crystal, space group, functional, CBM effective mass [m_e]
RbAgTiF6, P312, r²SCAN, 42.00
monoclinic Cl6CrIn2Na, "P21/c, #14", r²SCAN+U+rVV10, 2.80
triclinic NbH10C4OS2Cl3, "P1, #1", r²SCAN+rVV10, 10.00
orthorhombic Mg4Mo3O12, "Pnma, #62", r²SCAN+U, 10.00
franklinite (Fe2O4Zn), -, r²SCAN+U, 2.30
rhombohedral NSeTa, "R-3m, #166", r²SCAN+rVV10, 1.40
monoclinic C6H6BClO2, "P21/c, #14", r²SCAN+rVV10, 3.70
cubic Cl6Cs2NaRh, "Fm-3m, #225", r²SCAN+rVV10, 0.86
CsRb2GeF7, P4/mbm, r²SCAN, 0.61
rhombohedral P2Se6Sr2, "R-3, #148", r²SCAN+rVV10, 1.30
monoclinic AgGaSe3Zn, "Cm, #8", r²SCAN+rVV10, 0.11
Cs2Na3Br5, C2/m, r²SCAN+rVV10, 0.37